[r2SCAN] KNaW4O12 in P4/mmm: ΔEf = -2.34 eV atom⁻¹
[PBE] Ca2Pt in Pnnm: theoretical density = 4.78 g/cm3, decomposition energy (negative if stable) = 77 meV per atom, cohesive energy of the solid = 3.81 eV atom⁻¹, DOS at the Fermi level = 0.25 per eV per atom
[HSE06] NaBC2O6 in I-42d: calculated lowest direct bandgap = 6.69 eV
[r2SCAN] Fe2Co4B3 in I4/mcm: maximum on-site magnetic moment = 2.52 μ_B, μ0M = 1.50 T, absolute DOS spin polarization at EF = 64 %, energy gain of the FM state over the most stable alternative spin configuration = 43 meV per magnetic atom